At the MACE-MPA-0 (machine-learned potential) level, neutral oxygen in an interstitial position in BAs (boron arsenide) (space group I-4m2) (biaxially strained by -0.8% in the (001) plane, supercell of 32 atoms, boron-rich) shows an E_form of -0.5 eV. Measurements on Co (Fm-3m) find a mean surface energy of 1.95 J/m² (solid at melting point). At the SevenNet-l3i5 (machine-learned potential) level, the (110) surface of Co (space group Fm-3m) (5.0 Å film) shows a surface energy of 2.6 J m⁻². According to HSE06, NaLiTa2O6 (space group R3) has a calculated VBM–CBM gap of 6.2 eV. According to PBE, CoNiCuSn(010) surface (space group P21/m) (film thickness 8.6 Å) has a surface energy of 1.1 J m⁻². At the r²SCAN+rVV10 level, ordered W0.5Mo0.5Se2 (space group C2/m) shows a harmonic average of the effective mass of holes over crystal directions of 0.899 mₑ. According to SevenNet-l3i5 (machine-learned potential), Hf2VRe3 (space group P63/mmc) has a G_VRH of 9.68 GPa, a VRH Young's modulus of 28.64 GPa, an elastic stiffness constant C11 of 260.2 GPa, an elastic stiffness constant C12 of 224.7 GPa, an elastic stiffness constant C13 of 213.8 GPa and an elastic stiffness constant C33 of 258.3 GPa. At the PBE+D3(BJ) level, an ultrathin sheet of CdCl2 (cadmium chloride) (space group P-4m2) (5-layer-thick film) shows a CBM depth below vacuum of 4.7 eV. At the r²SCAN+rVV10 level, WPSb(010) surface (space group Cmc21) (film thickness 6.0 Å) (remark: doubtful: it includes the strain energy of another functional's geometry) shows a surface energy of 1.1 J m⁻². At the PBE level, a magnesium dopant on a silver site in CsKAgScCl6 (space group F-43m) (1-in-4 replacement) shows a calculated maximum bandgap in the neighbourhood of the Fermi energy of 3.239 eV and a calculated E_gap (HOMO-LUMO) of 0.000 eV. At the LDA level, Ga substituting for Al (site 2 of 3) in Na7Al3O8 (space group P-1) (1 in 6) (remark: doubtful: it includes the strain energy of another functional's geometry) shows a ΔE_sub of 3.1 eV. According to r2SCAN, CdSnTe3 (space group R3m) has a density of states within about 0.4 eV of the Fermi energy of 0.519 states/eV per atom. At the LDA level, Ca9Sn2GeO3 (space group P-3m1) (remark: doubtful: it includes the strain energy of another functional's geometry) shows a heat of formation of -1.8 eV atom⁻¹. According to PET-OMat-S (machine-learned potential), a neutral aluminum antisite on the phosphorus site in ordered AlAs0.75P0.25 (space group P-43m) (relative to the pure elements, supercell of 64 atoms) has an E_form of 3.8 eV. At the r2SCAN level, the neutral magnesium vacancy in wurtzite magnesium oxide (periodic cell with 36 atoms) shows a mean radial displacement of the defect's first coordination shell (positive outward) of 0.213 Å and a maximum atomic displacement in the host lattice of 0.255 Å. At the r2SCAN level, the (110) surface of NiCuAl2 (space group P4/mmm) (8.2 Å film) shows an E_vac − EF of 4.7 eV. According to HSE06, SiGe3As4O2 (space group P1) (remark: doubtful: it includes the strain energy of another functional's geometry) has a ΔE_mix vs. Cmc21 Si2As2O and Cmc21 Ge2As2O of -3.364 meV per atom.